Calculated properties

Q: What does HSE06 give for Pd on C's site in C (space group Fd-3m) (charge -1, spin 3/2, about Td symmetry, nucleus: C with 4 C at 1.49 to 1.56 Å, 2.58 Å from the atom with the most spin, mean of 12 alike)?
A: The ¹³C hyperfine tensor eigenvalue with the smallest absolute value is -2.40 MHz, the ¹³C hyperfine principal value A_2 (intermediate in magnitude) is -3.53 MHz, the ¹³C hyperfine tensor eigenvalue with the largest absolute value is -4.29 MHz and the core contribution to A_iso(¹³C) is 0.62 MHz.

Task: estimate the HSE06 result for a silicon–carbon defect pair (SiC–CSi) in 4H-carborundum (space group #186) (4H polytype, charge +1, spin 1/2, on the hexagonal site of C and the quasi-cubic site of Si, about Cs symmetry, nucleus: C with 1 C at 1.65 Å and 3 Si at 1.90 to 1.96 Å, 2.71 Å from the atom with the most spin, mean of 2 alike).
Answer: ¹³C hyperfine tensor eigenvalue with the smallest absolute value 2.36 MHz, ¹³C hyperfine principal value A_2 (intermediate in magnitude) 2.76 MHz, ¹³C hyperfine tensor eigenvalue with the largest absolute value 6.65 MHz and core contribution to A_iso(¹³C) -1.31 MHz